Calculated properties

| Crystal | Space group | System | Theory | Remark | Result |
|---|---|---|---|---|---|
| Ag3InSnBi | R3 | - | r²SCAN | - | D(E) averaged from about 0.2 eV below to about 0.2 eV above EF 0.340 states/eV per atom |
| AgSe | I4/m | +2.4% uniaxial deformation along [001], cell otherwise fixed | r²SCAN | - | D(E) averaged from about 0.2 eV below to about 0.2 eV above EF 0.355 states/eV per atom; energy relative to the unstrained structure 5.370 meV atom⁻¹; tension-positive uniaxial stress 2.875 GPa |
| Hf4C3O | Cmmm | - | rSCAN | - | D(E) averaged from about 0.2 eV below to about 0.2 eV above EF 0.211 states/eV per atom |
| CuCoSe2 | P-4m2 | on the lattice of MnCoSe2 | rVV10 | - | D(E) averaged from about 0.2 eV below to about 0.2 eV above EF 1.115 states/eV per atom; average Fermi velocity 2.391 10⁵ m/s; spin polarization near the Fermi level -36.20 %; VRH shear modulus G 13.06 GPa; Young's modulus (Voigt–Reuss–Hill average) 33.45 GPa; second-order elastic constant C11 58.13 GPa |
| Ag5Si3 | C2/m | - | HSE06 | - | D(E) averaged from about 0.2 eV below to about 0.2 eV above EF 0.265 states/eV per atom |
| ordered AlP0.2As0.8 | R-3m | +3.6% axial strain in the [0001] direction | vdW-DF-cx | - | D(E) averaged from about 0.2 eV below to about 0.2 eV above EF 0.340 states/eV per atom |
| beta-zirconium | - | - | r2SCAN+SOC | - | D(E) averaged from about 0.2 eV below to about 0.2 eV above EF 1.779 states/eV per atom; average Fermi velocity 4.086 10⁵ m/s |
| ordered Zr0.5Ti0.5Te2 | P2/m | under biaxial strain of +1.2% in the (100) plane | r2SCAN+rVV10 | doubtful: the average over energy may be far from the value at the Fermi level itself, and can even change the other way | D(E) averaged from about 0.2 eV below to about 0.2 eV above EF 0.313 states/eV per atom |
| TiAu3 | Pmmn | - | WC | - | D(E) averaged from about 0.2 eV below to about 0.2 eV above EF 0.663 states/eV per atom |
| LaIrAg | Imma | on the lattice of LaIrCu | GGA-PBEsol | - | D(E) averaged from about 0.2 eV below to about 0.2 eV above EF 0.442 states/eV per atom |
| Sc2Zn | I4/mmm | - | AM05 | - | D(E) averaged from about 0.2 eV below to about 0.2 eV above EF 1.344 states/eV per atom; average Fermi velocity 1.897 10⁵ m/s |
| La2AuCu | Pmc21 | - | TM | - | D(E) averaged from about 0.2 eV below to about 0.2 eV above EF 0.751 states/eV per atom |
| CeLi2In | Fm-3m | - | PBEsol+SOC | - | D(E) averaged from about 0.2 eV below to about 0.2 eV above EF 2.312 states/eV per atom; largest single-site spin moment (m_max) 0.770 μB; largest absolute orbital contribution to an atom's magnetic moment 0.853 μB |
| In4AlN4Sb | Imm2 | - | GAM | - | D(E) averaged from about 0.2 eV below to about 0.2 eV above EF 0.128 states/eV per atom |
| YCoAlGa | Cmc21 | - | vdW-DF-cx | - | D(E) averaged from about 0.2 eV below to about 0.2 eV above EF 0.786 states/eV per atom |
| TiPd | P4/nmm | - | optB86b-vdW | - | D(E) averaged from about 0.2 eV below to about 0.2 eV above EF 1.071 states/eV per atom; average Fermi velocity 2.573 10⁵ m/s |
| Ti3Zn5 | Pmmm | - | r²SCAN | - | D(E) averaged from about 0.2 eV below to about 0.2 eV above EF 0.546 states/eV per atom; spin polarization near the Fermi level -0.18 %; largest single-site spin moment (m_max) 0.807 μB |
| ThSi2-type YSi2 | I41/amd | - | LDA (VWN) | - | D(E) averaged from about 0.2 eV below to about 0.2 eV above EF 0.437 states/eV per atom |
| Nb6PdGa | Pm-3 | - | LAK | - | D(E) averaged from about 0.2 eV below to about 0.2 eV above EF 1.415 states/eV per atom |
| Nb2Co | P-3m1 | - | GGA-PBEsol | - | D(E) averaged from about 0.2 eV below to about 0.2 eV above EF 0.898 states/eV per atom; spin polarization near the Fermi level 29.73 %; largest single-site spin moment (m_max) 0.961 μB |
| CoAu7 | Fm-3m | - | HSE12 | not the ground state | D(E) averaged from about 0.2 eV below to about 0.2 eV above EF 0.252 states/eV per atom; spin polarization near the Fermi level 0.98 %; largest single-site spin moment (m_max) 2.092 μB |
| Sr2Au3AlPb4 | P-4m2 | lattice parameters set to Sr2Au3AlGe4 values | WC | - | D(E) averaged from about 0.2 eV below to about 0.2 eV above EF 0.324 states/eV per atom |
| SrHg2Ga2 | P4/nmm | +2% biaxial strain in the (110) plane, other dimensions held | BEEF-vdW | doubtful | D(E) averaged from about 0.2 eV below to about 0.2 eV above EF 0.376 states/eV per atom |
| RhCo3Ag3Au | P-4m2 | lattice parameters set to RhCo3Ag3Cu values | GGA-PBEsol | - | D(E) averaged from about 0.2 eV below to about 0.2 eV above EF 1.117 states/eV per atom; spin polarization near the Fermi level -70.68 %; largest single-site spin moment (m_max) 1.786 μB |